Computed values

At the PBEsol level, tetragonal ordered In₀.₂Ga₀.₈As₀.₄Sb₀.₆ (space group I-4m2, tetragonal) (ε_biax = +1.6% in the (001) plane) shows an average in-plane stress (σxx + σyy)/2 (tensile > 0) of 1.238 GPa.

At the PET-OMat-S (machine-learned potential) level, L12 Fe₃Ni ((111) plane strained biaxially by -3.6%, remaining dimensions unchanged) shows a strain energy per atom of 47.53 meV/atom and an average in-plane stress (σxx + σyy)/2 (tensile > 0) of -26.66 GPa.

According to rigid-ion Morse (force field), cubic O₃SnSr has a longitudinal sound speed in the polycrystalline material of 6.671 km s⁻¹, a S-wave velocity of the polycrystalline material of 3.849 km s⁻¹ and a Debye temperature (elastic) of 534.9 K.

At the SCAN level, tetragonal ordered Na₀.₅Li₀.₅FeP (space group P4mm, tetragonal) (ε_biax = +1% in the (001) plane) shows an electronic density of states near the Fermi level (within about 0.2 eV) of 0.395 states/eV per atom.